Calculations on the reaction [C2H5O]* + MoOCl4 → Cl* + [C2H5O]MoOCl3 at a full inhibitor layer of ethanol (bound by EtOH + OH* → C2H5O* + H2O; 5.4 per nm²), less one molecule per cell, on a-Al₂O₃ slab with 7.2 surface OH per nm² (surface cell area 1.11 nm², p = 10 Pa) with transition-state theory on HSE06-D3(BJ)//r²SCAN+rVV10 (remark: not checked against measurements; in the adsorbed product the ligand only bridges to the surface; one patch of a glass that a learned potential made; the slab has a lower form; with estimated vibrations) yield an E_a,des of the gaseous product at 400 °C (Arrhenius) of 0.95 eV and a log10 k_des (k_des in s⁻¹) for the gaseous product at 400 °C of 11.7.
With r²SCAN+rVV10, we obtain for CH₃F adsorbed on the α-cristobalite SiO₂ (101) surface (4.9 single silanols nm⁻²) (non-dissociative adsorption, θ = 0.61 nm⁻²) a slab deformation energy of 0.06 eV, an adsorbate strain energy (distortion/interaction analysis) of 0.01 eV, a ΔE_int of the deformed adsorbate and slab of -0.50 eV, a non-local van der Waals contribution to the adsorption energy of -0.12 eV, a change in zero-point energy upon adsorption of 0.04 eV and a highest adsorbate harmonic frequency of 3160 cm⁻¹.